Calculated properties

YIrAl4Si2 (P4/mmm) was studied in r²SCAN+SOC, where its formation energy equals -0.61 eV atom⁻¹.
Within SCAN+rVV10, CaY2F8 (C2/m) (remark: doubtful: it relaxed to a cell whose proportions differ from the given one's by over 8%) is found to have a formation energy of -4.38 eV atom⁻¹.
Within HSE06, Zn2Ni3As (R-3m) (remark: doubtful: it includes the strain energy of another functional's geometry) is found to have a formation energy of -0.25 eV atom⁻¹.
TiRuNiAl (F-43m) was studied in RPA@r²SCAN (remark: doubtful: it includes the strain energy of another functional's geometry), where its formation energy equals -0.65 eV atom⁻¹.
Within r²SCAN, ReAlB4 (P6/mmm) is found to have a formation energy of 0.08 eV atom⁻¹.
Within SCAN, ordered Ga0.5Al0.5BN2 (Amm2) (remark: doubtful: it includes the strain energy of another functional's geometry) is found to have a formation energy of -0.85 eV atom⁻¹.
ordered TaW0.5Mo0.5P2 (P-6m2) was studied in PBEsol, where its formation energy equals -0.81 eV atom⁻¹.
ordered Sn0.5Si2.5N4 (Pm) was studied in HSE06, where its formation energy equals -0.84 eV atom⁻¹.